DFT results

r2SCAN+rVV10 run on tetragonal double perovskite Sr2GaSbO6 finished: formation energy = -2.6 eV/atom
r²SCAN run on PdZr8SbAs3Te8 in R-3m finished: formation energy = -1.1 eV/atom
r2SCAN+rVV10 run on Zr6SiBr12 in R-3 finished: shear modulus = 22 GPa, Young's modulus = 53 GPa
r²SCAN run on Tl2MoO6 in I4_1/acd finished: volume = 14 Å³/atom
HSE run on K4SnSe4 in P-43n finished: calculated least direct gap = 3.13 eV, calculated band gap with spin-orbit coupling = 3.02 eV
HSE06, as a correction to r2SCAN+rVV10 run on Na2HfCl6 in R-3, (0001) surface finished: ionisation energy by HSE06 = 8.80 eV
r2SCAN+U, scaled to measurement run on Na7Mg8Au7HfSn3Sb2O28 in P1 finished: energy of Mn²⁺'s emission from r2SCAN+U = 1.66 eV
HSE run on ordered Ag5Ga0.5Al2.5F14 in P-1 finished: calculated band gap = 3.7 eV
GGA-PBEsol run on TiTa11WSi3B14 in Pmmn, element: Si finished: surface energy of the lowest termination of the easiest face = 2.68 J/m², work function of the lowest termination of the easiest face = 4.95 eV, share of Si in the easiest face as seen from above = 88 %
GGA-PBEsol run on Ti3VIr2O in Fd-3m finished: magnetic moment = 0.0 μB/atom
r2SCAN+rVV10 run on AgAlP2S6 in C2 finished: exfoliation energy = 16.7 meV/Å²
r2SCAN+rVV10 run on ordered Ga0.875Al0.125As in F-43m finished: magnetic moment = 0.0 μB/atom
r²SCAN run on Sc5MgCu4 (1 2 0) in P4/m finished: surface energy = 1.5 J/m2
r²SCAN run on Pd7Al12 in Cm finished: volume = 16 Å³/atom
r2SCAN+U run on Y7AlW8O32 in Fmm2 finished: shear modulus = 72 GPa, Young's modulus = 187 GPa
HSE run on Ag3SbO4 in P2/c finished: calculated band gap = 0.9 eV
r2SCAN+U+rVV10 run on Ag2MnTeO6 in Imma finished: magnetic moment = 0.3 μB/atom
r2SCAN+rVV10 run on Sn4SbTe3 in I4/mmm, H_i defect finished: binding energy of one added H atom = -0.60 eV, volume that one added H atom takes up = 11.1 Å³, change of the cell's net moment with one H atom added = 0.00 μB
r2SCAN+rVV10 run on Y7Te8I5 in P1 finished: density = 5.07 g/cm³, energy above competing phases = 38 meV/atom, cohesive energy = 4.51 eV/atom
r²SCAN run on CaSnN2 (10-14) in R-3m finished: ionization potential = 4.0 eV
HSE run on MgZn2Be3S6 in Pna2_1 finished: calculated least direct gap = 4.79 eV
r²SCAN run on ordered SrW0.5Mo0.5O4 in I-4 finished: calculated band gap = 4.4 eV
r2SCAN+rVV10 run on Zn3BeTe4 in P21/m finished: volume = 27 Å³/atom
r2SCAN+rVV10 run on ScAl3C3 in Pnma finished: density = 3.33 g/cm³, energy above competing phases = -86 meV/atom, cohesive energy = 6.02 eV/atom
r²SCAN run on UReB4 in Pmmm finished: shear modulus = 154 GPa, Young's modulus = 376 GPa
DFT-LDA run on Sc3Hf4NbN8 in P4/mmm finished: formation energy = -2.2 eV/atom
r²SCAN run on Mg2Zn3TeS4 in P21 finished: density = 3.70 g/cm³, energy above competing phases = 42 meV/atom, cohesive energy = 3.32 eV/atom
r²SCAN run on Gd2O2(CO3) in Cmcm finished: magnetic moment = 0.0 μB/atom
r2SCAN0 run on K2Y3BO4N2 in R-3m finished: calculated band gap = 5.5 eV
HSE06, as a correction to r2SCAN+rVV10 run on LiVMoO6 (0 0 1) in C2/m finished: ionisation energy by HSE06 = 10.08 eV, electron affinity by HSE06 at the most stable face = 5.95 eV
r²SCAN run on LiPd4GeSi (1 1 2) in P4/mmm finished: adsorption energy of whole CO2 in r2SCAN = -0.32 eV
r²SCAN run on Zr3Ni3InSb2 in Imm2 finished: volume = 19 Å³/atom